Within r2SCAN ΔSCF on r2SCAN+rVV10 geometries, an N atom (in CH6AlN2; bonded to H, N and Al; accepting an H bond from O) of the adsorbed product of the step O-AlMe2* + N2H4 → O-AlMe(NHNH2)* + CH4 (earlier: AlMe3 monomer binds at O-H and loses Me as CH4) on silanol-terminated SiO₂ (α-cristobalite, (101) face) with 4.9 single ≡Si–OH sites per nm² (adsorption density 0.61 nm⁻²) (remark: its lab check passed, but had no case like this; the product may have lower forms) is found to have a binding energy Eb of the nitrogen 1s level with respect to the vacuum level of the surface without adsorbates (calibrated to one measured line) of 405.05 eV.